Simulation summary

an O vacancy near the interface of amorphous SiO2 on amorphous InGaZnO4 (0.8 Å into the amorphous InGaZnO4 from interface 1) was studied in TASK (remark: one site in one model; one charge is only metastable; the glass itself may hold the carrier; a lower structure may be missing; the same calculation in HSE06 missed its lab check), where its +2/+1 trap level above the valence band edge of amorphous InGaZnO₄ equals 2.68 eV.
Within TASK, an O vacancy near the interface of amorphous Al2O3 on amorphous InGaZnO4 (5.1 Å into the amorphous Al2O3 from interface 1, at a site bonded to 4 Al) (remark: one site in one model; one charge is only metastable; a nearby site is lower; a lower state of another sort isn't counted; a lower structure may be missing; the same calculation in HSE06 missed its lab check) is found to have a +2/+1 trap level above the valence band edge of amorphous InGaZnO₄ of 2.96 eV and a +2/0 trap level above the valence band edge of amorphous InGaZnO₄ of 2.86 eV.